We ran HSE06+BSE on YZrSbO$_{6}$ (P$\bar{3}$1m, no. 162) and found that its real part of the complex refractive index at 589 nm with excitonic effects is 2.023.
We ran HSE06+BSE on calcium ferrite-type CaAl$_{2}$O$_{4}$ and found that its real part of the complex refractive index at 589 nm with excitonic effects is 1.886. In experiments on CaAl2O4 (P21/c), the refractive index is 1.643 (at 589 nm, single value).
We ran HSE06+BSE on GeHfO3 (Pm-3m) (at 9 GPa) and found that its real part of the complex refractive index at 589 nm with excitonic effects is 2.969.
We ran G0W0+BSE on LiTaO3 (R-3c) (+2.25% shear strain between [0001] and [1-100]) and found that its real part of the complex refractive index at 589 nm with excitonic effects is 2.397. When unstrained LiTaO3 (R3c) is measured, the refractive index is 2.18.
We ran HSE06+BSE on LuAlH6 (R-3m) (at 6 GPa) and found that its real part of the complex refractive index at 589 nm with excitonic effects is 2.787.
We ran HSE06+BSE on CaPbY4O8 (F-43m) and found that its real part of the complex refractive index at 589 nm with excitonic effects is 2.180.
We ran G0W0+BSE on BaTiO3 (Amm2) and found that its real part of the complex refractive index at 589 nm with excitonic effects is 2.415. Experimentally, it has a refractive index of 2.395 (orthorhombic, at 589 nm, least principal value).
We ran HSE06+BSE on orthorhombic ZnSiN2 (Pna21) (+1.5% shear strain between [001] and [100]) and found that its real part of the complex refractive index at 589 nm with excitonic effects is 2.297. In the lab, ZnSiN2 (Pna21) shows a refractive index of 2.205 (film, at 676.4 nm, along c, TE max guided mode, assumed to be n_z).
When Bi$_{2}$Si$_{2}$O$_{7}$ (C2/m, no. 12) ((001) plane strained biaxially by +1%, remaining dimensions unchanged) is calculated with G0W0+BSE, the real part of the complex refractive index at 589 nm with excitonic effects is 2.071.
We ran HSE06+BSE on PbGe$_{2}$Cl$_{6}$ (C2/m, no. 12) (-3% uniaxial deformation along [100]) and found that its real part of the complex refractive index at 589 nm with excitonic effects is 2.205.
We ran HSE06+BSE on Sc$_{2}$Ti$_{2}$O$_{7}$ (Fd$\bar{3}$m, no. 227) and found that its real part of the complex refractive index at 589 nm with excitonic effects is 2.423.
When H$_{4}$GeNCl$_{3}$ (R3, no. 146) (using the H$_{4}$SnNCl$_{3}$ cell parameters) is calculated with HSE06+BSE, the real part of the complex refractive index at 589 nm with excitonic effects is 2.052.